{"formula": "InAgAsI", "sg": "R3m", "case": "(11-20)-plane biaxial strain: -4.5%, cell clamped out of plane", "xc": "DFT (LDA)", "mean distance to the nearest neighbour [Å]": 2.514, "shortest distance from As to its first shell of neighbours [Å]": 2.424, "longest distance from As to its first shell of neighbours [Å]": 2.524}
{"formula": "ZrSn4Se10", "sg": "P-3m1", "case": "cell parameters taken from Sn4GeSe10", "xc": "PBE+D3(BJ)", "mean distance to the nearest neighbour [Å]": 2.709, "mean distance from the Zr site to its 6 nearest neighbours [Å]": 2.693}
{"formula": "InScY6N8", "sg": "C2/m", "case": "+3.6% [001]/[010] shear strain", "xc": "DFT-PBE", "mean distance to the nearest neighbour [Å]": 2.372, "shortest distance from N to its first shell of neighbours [Å]": 2.306, "longest distance from N to its first shell of neighbours [Å]": 2.478}
{"formula": "Al3As2Sb", "sg": "Imm2", "case": "(001)-plane biaxial strain: +2%, cell clamped out of plane", "xc": "DFT-PBEsol", "mean distance to the nearest neighbour [Å]": 2.523, "shortest distance from As to its first shell of neighbours [Å]": 2.495, "longest distance from As to its first shell of neighbours [Å]": 2.523}
{"formula": "ZrTa5C6", "sg": "P2/m", "case": "-3% biaxial strain in the (001) plane, other dimensions held", "xc": "DFT-PBEsol", "mean distance to the nearest neighbour [Å]": 2.181, "shortest distance from Ta to its first shell of neighbours [Å]": 2.167, "longest distance from Ta to its first shell of neighbours [Å]": 2.200}
{"formula": "BiAlCa2O6", "sg": "Fm-3m", "case": "cell parameters taken from Sr2AlBiO6", "xc": "DFT (r2SCAN)", "mean distance to the nearest neighbour [Å]": 2.105, "mean distance from the Ca site to its 12 nearest neighbours [Å]": 2.813}
{"formula": "MnGeO4", "sg": "Cmmm", "case": "+3% [001]/[010] shear strain", "xc": "DFT-PBE", "mean distance to the nearest neighbour [Å]": 1.885, "shortest distance from O to its first shell of neighbours [Å]": 1.879, "longest distance from O to its first shell of neighbours [Å]": 1.954}
{"formula": "KRbSe3", "sg": "Cmc21", "case": "cell parameters taken from RbKS3", "xc": "DFT (r2SCAN)", "mean distance to the nearest neighbour [Å]": 2.725, "mean distance from the Se site to its first shell of neighbours [Å]": 2.383}
{"formula": "BiCl3", "case": "sheet", "xc": "DFT-PBE", "mean distance to the nearest neighbour [Å]": 2.757, "height between the outermost atoms [Å]": 3.132, "lattice constant a [Å]": 7.155, "mean distance from the Cl site to its 2 nearest neighbours [Å]": 2.757}
{"formula": "AlGa2P3", "sg": "P3m1", "case": "cell parameters taken from Ga2AlAs3", "xc": "DFT-PBEsol", "mean distance to the nearest neighbour [Å]": 2.453, "mean distance from the P site to its 4 nearest neighbours [Å]": 2.455}
{"formula": "cubic perovskite CdCsF3", "case": "(001)-plane biaxial strain: +2%, cell clamped out of plane", "xc": "DFT (r2SCAN)", "mean distance to the nearest neighbour [Å]": 2.454, "shortest distance from Cd to its first shell of neighbours [Å]": 2.244, "longest distance from Cd to its first shell of neighbours [Å]": 2.289}
{"formula": "Zn5PbS3Se3", "sg": "P3m1", "case": "cell parameters taken from CdZn5S3Se3", "xc": "DFT-PBE", "mean distance to the nearest neighbour [Å]": 2.404, "mean distance from the Pb site to its 4 nearest neighbours [Å]": 2.773}
{"formula": "InCu3Sr2O7", "sg": "Pmmm", "case": "under uniaxial strain of +2% in the [001] direction, other dimensions fixed", "xc": "DFT-PBE", "mean distance to the nearest neighbour [Å]": 2.061, "shortest distance from In to its first shell of neighbours [Å]": 2.337, "longest distance from In to its first shell of neighbours [Å]": 2.367}
{"formula": "WNbSe2Te2", "sg": "P3m1", "case": "(0001)-plane biaxial strain: +3%, cell clamped out of plane", "xc": "rev-vdW-DF2", "mean distance to the nearest neighbour [Å]": 2.666, "shortest distance from W to its first shell of neighbours [Å]": 2.599, "longest distance from W to its first shell of neighbours [Å]": 2.758}
{"formula": "SnZrSe4", "case": "two-dimensional structure", "xc": "DFT-PBEsol", "mean distance to the nearest neighbour [Å]": 2.682, "height between the outermost atoms [Å]": 3.197, "lattice constant a [Å]": 3.711, "lattice constant b [Å]": 6.672, "mean distance from the Se site to its 3 nearest neighbours [Å]": 2.702}
{"formula": "PtIn2", "sg": "Fm-3m", "case": "+2% biaxial strain in the (001) plane, other dimensions held", "xc": "DFT-PBEsol", "mean distance to the nearest neighbour [Å]": 2.797, "shortest distance from Pt to its first shell of neighbours [Å]": 2.797, "longest distance from Pt to its first shell of neighbours [Å]": 2.797}
{"formula": "Ti2ZrPb3O9", "sg": "Pmm2", "case": "(100)-plane biaxial strain: +3%, cell clamped out of plane", "xc": "DFT (LDA)", "mean distance to the nearest neighbour [Å]": 2.021, "shortest distance from Ti to its first shell of neighbours [Å]": 1.747, "longest distance from Ti to its first shell of neighbours [Å]": 2.008}
{"formula": "NbVLi2O6", "sg": "R-3", "case": "cell parameters taken from Li2TaNbO6", "xc": "DFT-PBEsol", "remark": "doubtful: a control may not isolate what it is meant to, or may not be quite as described", "mean distance to the nearest neighbour [Å]": 1.947, "mean distance from the V site to its 6 nearest neighbours [Å]": 1.892}
{"formula": "zinc-blende AlAs", "case": "under uniaxial strain of +4.5% in the [001] direction, other dimensions fixed", "xc": "DFT-PBE", "mean distance to the nearest neighbour [Å]": 2.521, "shortest distance from Al to its first shell of neighbours [Å]": 2.521, "longest distance from Al to its first shell of neighbours [Å]": 2.521}
{"formula": "paraelectric NbLiO3", "case": "(11-20)-plane biaxial strain: -1.5%, cell clamped out of plane", "xc": "DFT-PBEsol", "mean distance to the nearest neighbour [Å]": 1.936, "shortest distance from Nb to its first shell of neighbours [Å]": 1.963, "longest distance from Nb to its first shell of neighbours [Å]": 1.973}
{"formula": "Ti2NbHfO8", "sg": "Cm", "case": "(001)-plane biaxial strain: +1.5%, cell clamped out of plane", "xc": "DFT-PBEsol", "mean distance to the nearest neighbour [Å]": 1.915, "shortest distance from O to its first shell of neighbours [Å]": 1.796, "longest distance from O to its first shell of neighbours [Å]": 2.297}
{"formula": "CdZnS2", "sg": "P-4m2", "case": "+1% biaxial strain in the (110) plane, other dimensions held", "xc": "DFT-PBE", "mean distance to the nearest neighbour [Å]": 2.439, "shortest distance from Zn to its first shell of neighbours [Å]": 2.396, "longest distance from Zn to its first shell of neighbours [Å]": 2.396}
{"formula": "Bi2Sb2Se3Te3", "sg": "Pm", "case": "(001)-plane biaxial strain: -1.5%, cell clamped out of plane", "xc": "PBE+D3(BJ)", "mean distance to the nearest neighbour [Å]": 2.897, "shortest distance from Bi to its first shell of neighbours [Å]": 2.864, "longest distance from Bi to its first shell of neighbours [Å]": 3.142}
{"formula": "Re2Mo2WS10", "case": "two-dimensional structure, biaxially strained in plane by +1.2%", "xc": "DFT-PBE", "mean distance to the nearest neighbour [Å]": 2.399, "height between the outermost atoms [Å]": 3.184, "shortest distance from Re to its first shell of neighbours [Å]": 2.363, "longest distance from Re to its first shell of neighbours [Å]": 2.489}